PBE predicts that SrPd2As2 [I4/mmm] has an enthalpy of formation of -0.75 eV/atom.
PBE gives the (1 0 0) face of tetragonal ordered Ga0.5Al0.5P [P-4m2] (9.7 Å film) an avg. NN distance r_NN of 2.360 Å, a slab thickness between the outermost nuclei of 8.192 Å and a closest atom–atom distance of 2.332 Å.